According to r²SCAN, fluorine incorporated in place of oxygen in an amorphous In-Ga-O network (In-to-Ga ratio of 3 to 1) (mean over sites, Fermi level at the conduction band minimum, against ½F2 and ½O2) (remark: a learned potential made the glass; not checked against measurements; some sites trap no further electrons; some of its traps are shallow in r2SCAN, and may ionise in a larger cell) has an energy of formation for charge state -1 of 1.63 eV.
According to ωB97M-V//ωB97X-D3(BJ), the splitting of a free AsHBr2 molecule into neutral AsBr2 and H fragments (remark: not checked against measurements) has a bond strength (BDE, 0 K) of 2.73 eV.
At the DD-PBE0 level, an O-O dimer formed by self-trapped holes (peroxide, defect charge +2) in a-InGaZnO4 (in the few-Å vicinity of a VBM O atom, initially threefold coordinated (Ga 1.79 Å, Zn 1.90 Å, Zn 2.05 Å)) (remark: a learned potential made the glass; not checked against measurements, and a related check on crystals missed; a single hole may be bound too weakly; one site in one model) shows an effective U of the defect of -0.29 eV.
According to B3LYP-D4/C-PCM with no outer waters, [Au(C2H3O2)(H2O)]⁰(aq) (linear, singlet, ligand bound by 1 carboxyl O; ligand, in any protonation state: acetate) has a bond length r(O-H) at the H bearing the most positive charge of 0.974 Å, an E_ZPE of 198.3 kJ/mol and a coordination number of the Au center of 2.
According to r²SCAN+rVV10, the etch step (*N)2SnF2 + HCl(g) → (*N)SnClF2 + *NH (HCl breaking the Sn-N back bond; once the site has reacted with 1 HF; Sn in place of the reacting Si atom; the site also has a dative bond to *NH2) on β-Si3N4(0001) with 6.0 NH2 and 6.0 NH per nm² (1.50 nm² cell) (remark: a lower adsorbed state, with the proton already passed, may exist; a proton is already shared or passed in the adsorbed state) has a ZPE correction to Ea (adsorbed state → TS) of -0.10 eV and a ΔZPE for reactant adsorption of 0.13 eV.
At the r²SCAN+rVV10 level, the reaction Ru(EtCp)(NC4H4) → C11H12NRu* + H* (by C-H scission; Ru(EtCp)(NC4H4) = (ethylcyclopentadienyl)(pyrrolyl)ruthenium) at a full inhibitor layer of bis(dimethylamino)dimethylsilane (bound by SiMe2(NMe2)2 → SiC6H17N2* + ½ H2; 1.9 per nm²) on Ru(0001) (clean surface) (1.57 nm² periodic slab model) (remark: not checked against measurements; an unconfirmed saddle) shows an ETS − E(separated reactants) of 0.56 eV, a ΔE‡ (from the adsorbed state) of 1.32 eV and a ΔE‡ shift of the TS level by the inhibitor (inhibited − uninhibited, best site on each) of 4.01 eV.
At the transition-state theory on rev-vdW-DF2//r²SCAN+rVV10 (no better than guessing on published processes) level, the initial uptake of MoCl5 after the inhibitor aniline (100 Pa; a layer with a one-molecule gap in each cell wherever it stays) on bare WC(0001), ending in W versus amorphous SiO2 with 4.1 OH per nm² (P_prec = 10 Pa) (remark: this method missed its lab check on sticking probabilities; first steps on ideal surfaces, not a film's selectivity; one patch of a glass that a learned potential made; the slab has a lower form; this approach missed its lab check on selectivity; uptake on SiO2 may be too low; uptake on WC(0001) is rough) shows an orders of magnitude in uptake-rate ratio, WC(0001) over SiO2, at 250 °C of 2, an orders of magnitude in uptake-rate ratio, WC(0001) over SiO2, at 400 °C of 2.5 and an orders of magnitude in uptake-rate ratio, WC(0001) over SiO2, at 550 °C of 2.8.
According to ωB97M-V/SMD//B3LYP-D4, the aqueous cleavage of the Si-N bond of Si(OH)3-N(CH3)2 (a cluster model of SiCN) by OH⁻ (3 further explicit waters, etchant at 1 mol/L, an alternative to the lowest path found, direct path with no adduct) (remark: this method missed its lab check; ωB97M-V's Si-N barriers are far below those from measured etch rates) has a Gibbs free energy barrier at 25 °C (largest rise from the reactants or any preceding minimum) of 59.8 kJ/mol.
According to PBEsol (partly with r²SCAN force constants) + T-matrix and Boltzmann transport, Si in an interstitial position (Si(i)) in c-boron monophosphide (charge state +2, free-carrier scattering neglected, defect concentration 1 × 10²⁰ cm⁻³) (remark: the same calculation in r2SCAN missed its lab check on dopants that give free carriers; from a small supercell, whose images affect the defect strongly; the force constants are rough) has a lattice thermal conductivity κL at 300 K for a boundary mean free path of 20 nm of 24.5 W/mK, a lattice thermal conductivity κL at 300 K for a boundary mean free path of 100 nm of 51.6 W/mK and a lattice thermal conductivity κL at 300 K for a boundary mean free path of 1000 nm of 97.2 W/mK.
According to r²SCAN with HSE06 band edges, Cr in an interstitial position (Cr(i)) in anosovite-type tritantalum pentanitride (remark: a lower state may be missing; less sure for a partly filled d or f shell; an unsure finite-size correction) has a (6+/4+) defect level above the top of the valence band of 0.36 eV and a (6+/4+) defect level below the bottom of the conduction band of 1.91 eV.
According to RPBE + dilute-defect thermodynamics, the Si self-interstitial (Si(i)) in Ru2Si [Pnma] (Si-Ru dumbbell on the Ru site, approximately along ⟨001⟩) (remark: not checked against measurements) has an E_f^eff (300 °C, stoichiometric) of 2.81 eV, an effective defect formation energy E_f,eff from the local Arrhenius slope of concentration at 300 °C, off-stoichiometric with 0.2 at.% excess Ru of 3.48 eV and an effective defect formation energy E_f,eff from the local Arrhenius slope of concentration at 300 °C, off-stoichiometric with 0.2 at.% excess Si of 2.14 eV.
At the rev-vdW-DF2 level, an ordered monolayer of the phosphonic acid C11H23O3P (R-PO(OH)2 → RPO3H* + H*, R = undec-10-enyl, H* on a surface anion) on clean Cu2O(111) surface (remark: not checked against measurements; a non-stoichiometric surface may be more stable; a small difference, which magnifies errors; at one density or more, not every molecule is bonded to the surface; at one density or more, protons moved, so the layer isn't quite the equation's product; at one density or more, includes a rearrangement of the surface) shows a differential reaction energy per molecule from 3.23 to 4.84 molecules/nm² (negative = favorable) of -2.3 eV.